Calculated properties

According to r²SCAN+rVV10, the reaction Mo(cht)(CO)3 → Mo(cht)(CO)2* + CO (Mo(cht)(CO)3 = tricarbonyl(cycloheptatriene)molybdenum) at a full inhibitor layer of acetic acid (bound by AcOH + OH* → C2H3O2* + H2O; 5.4 per nm²), less one molecule per cell, on amorphous Al₂O₃ with 7.2×10¹⁴ OH/cm² (supercell area of 1.11 nm²) (remark: a spectator ligand has slipped on or left its metal; one patch of a glass that a learned potential made; the reference layer relaxed to a lower form; the slab has a lower form) has a r‡(Mo–O) for the reacting atoms of 2.66 Å and a r‡(Mo–C) for the reacting atoms of 2.93 Å. At the r²SCAN+rVV10 level, the reaction [C5H7O2]* + Mo(CO)6 → [C5H7O2]Mo(CO)5* + CO at a full inhibitor layer of acetylacetone (enol) (bound by Hacac → C5H7O2* + ½ H2; 3.3 per nm²) on clean Mo(110) (supercell area of 1.54 nm²) (remark: an unconfirmed saddle) shows a r‡(Mo–O) for the reacting atoms of 2.71 Å and a r‡(Mo–C) for the reacting atoms of 2.80 Å. At the r²SCAN+rVV10 level, the reaction MoO2Cl2 → MoO2Cl* + Cl* at a full inhibitor layer of butylphosphonic acid (bound by BuPO3H2 + OH* → PC4H10O3* + H2O; 3.3 per nm²), less one molecule per cell, on amorphous HfO₂ with 6.7×10¹⁴ OH/cm² (supercell area of 1.19 nm²) (remark: one patch of a glass that a learned potential made) shows a r‡(Mo–O) for the reacting atoms of 2.24 Å, a r‡(Cl–Hf) for the reacting atoms of 3.15 Å and a r‡(Mo–Cl) for the reacting atoms of 2.71 Å. According to r²SCAN+rVV10, the reaction [C5H7O2]* + Mo(CO)6 → [C5H7O2]Mo(CO)5* + CO at a full inhibitor layer of acetylacetone (enol) (bound by Hacac + NH2* → C5H7O2* + NH3; 3.4 per nm²), less one molecule per cell, on a-Si₃N₄ with 4.3 NH₂/nm² and 4.3 NH/nm² (supercell area of 1.16 nm²) (remark: an unconfirmed saddle; one patch of a glass that a learned potential made; the slab has a lower form) has a r‡(Mo–O) for the reacting atoms of 2.65 Å and a r‡(Mo–C) for the reacting atoms of 2.65 Å. At the r²SCAN+rVV10 level, the reaction Mo(CO)6 → Mo(CO)5* + CO at a full inhibitor layer of (dimethylamino)trimethylsilane (bound by SiMe3(NMe2) + H* → SiC3H9* + C2H7N; 2.8 per nm²), less one molecule per cell, on amorphous SiO₂ with 4.1×10¹⁴ OH/cm² (supercell area of 1.45 nm²) (remark: one patch of a glass that a learned potential made; the slab has a lower form) shows a r‡(Mo–O) for the reacting atoms of 3.05 Å and a r‡(Mo–C) for the reacting atoms of 3.15 Å. At the r²SCAN+rVV10 level, the reaction MoO2Cl2 → MoOCl2* + O* at a full inhibitor layer of (dimethylamino)trimethylsilane (bound by SiMe3(NMe2) → SiC5H14N* + ½ H2; 2.0 per nm²) on clean Co(0001) (supercell area of 1.47 nm²) (remark: its electronic state is in doubt) shows a r‡(Mo–O) for the reacting atoms of 2.88 Å, a r‡(Mo–Co) for the reacting atoms of 2.41 Å and a r‡(O–Co) for the reacting atoms of 1.88 Å. At the r²SCAN+rVV10 level, the reaction [C5H13O2Si]* + Mo(CO)6 → [C5H13O2Si]Mo(CO)5* + CO at a full inhibitor layer of trimethoxy(propyl)silane (bound by Si(nPr)(OMe)3 → SiC5H13O2* + CH2O* + ½ H2; 2.0 per nm²) on bare W(110) (1.48 nm² cell) (remark: an unconfirmed saddle) shows a r‡(Mo–O) for the reacting atoms of 3.28 Å and a r‡(Mo–C) for the reacting atoms of 3.20 Å. At the r²SCAN+rVV10 level, the reaction [C5H7O2]* + Mo(C6H6)2 → [C5H7O2]Mo(C6H6)* + C6H6 at a full inhibitor layer of acetylacetone (enol) (bound by Hacac → C5H7O2* + ½ H2; 3.4 per nm²), less one molecule per cell, on TiN (100), bare (supercell area of 1.78 nm²) shows a r‡(Mo–O) for the reacting atoms of 2.56 Å, a reacting Mo-C distance at the transition state, shortest of 6 of 2.53 Å and a reacting Mo-C distance at the transition state, longest of 6 of 4.13 Å.